Calculated properties

formula & system & functional & remark & result \\
\hline
fluorinated monoclinic HfO2(-111), with 18.3 F per nm² & ligand transfer F* + SiF2Cl2 → Cl* + SiF3Cl, which hands Cl to a top Hf atom (originally bonded to 5 F and 3 O), 1.31 nm² cell & transition-state theory on RPBE//r2SCAN+rVV10 & r2SCAN+rVV10 missed its lab check on barriers; the barrier may be largely the molecule's release from another site; the starting site has a lower form; the surface is metastable, as it has a lower form & log10 r (r in s⁻¹ per free site) from the gas phase at 1 Torr, 150 °C -21.2; log10 r (r in s⁻¹ per free site) from the gas phase at 1 Torr, 250 °C -17.1; log10 r (r in s⁻¹ per free site) from the gas phase at 1 Torr, 350 °C -14.3 \\
reaction Co(tmeda)Cl2* → Co(CH3N(CH2)CH2CH2N(CH3)CH3)Cl2* + H* on Co/Si-terminated CoSi(100) precovered with 10.2 H per nm² & 1.56 nm² cell, tmeda: tetramethylethylenediamine & harmonic transition-state theory on RPBE//rev-vdW-DF2 & may be too fast, as any rise to the separated fragments isn't counted & log₁₀ of the reaction probability per gas-surface collision at 300 °C, without blocking by the layer -35.4 \\
hydroxylated anatase TiO2(001), with 4.7 terminal OH per nm² & O atom (bonded to H and C, and to Ti of the surface) of intact adsorbed EtOH, coverage 0.78 per nm² & r2SCAN+rVV10 & the real surface's full reconstruction is left out & internuclear distance of the oxygen-hydrogen bond 0.96 Å; internuclear distance of the oxygen-carbon bond 1.45 Å; interatomic distance of the O-Ti bond (adsorbate to substrate) 2.16 Å; height above the topmost non-hydrogen atom of the adsorbate-free surface 0.6 Å \\
surface reaction Si₂H₆* → SiH₃SiH₂* + H* on silicon-terminated tetragonal MoSi₂(112) precovered with 4.0 PF₃/nm² & 1.24 nm² cell & r2SCAN+rVV10//rev-vdW-DF2 & the same calculation in rev-vdW-DF2 missed its lab check on clean surfaces' barriers; the layer has a lower arrangement that the search missed; the surface itself rearranges; counts from the reactant's rearranged layer; the top may be too high, as its layer is in a higher form than the reactant's; the search may have missed a lower arrangement of the layer & transition-state energy relative to the gas-phase reactant -0.08 eV \\